MACE-MPA-0 (machine-learned potential) run on NdBiSbO4Cl (I4/mmm, #139) finished: V/N = 17.3 Å^3/atom
PET-MAD-S 1.6 (machine-learned potential) run on ordered AlAs0.375Sb0.625 (R3m, #160) finished: V/N = 27.0 Å^3/atom